DFT results

| Compound | Space group | System | Method | Minimum I-Ti distance [angstrom] | Minimum I-Si distance [angstrom] | I–vacancy distance (vacancy on the nearest ideal Si site) [angstrom] |
|---|---|---|---|---|---|---|
| titanium monosilicide | #62 | iodine interstitial defect (Iᵢ), lowest-energy site, I kicks out Si and occupies its site, I coordinated by 7 Ti and 4 Si, host Si displaced off-lattice | r²SCAN | 2.60 | 2.74 | 0.21 |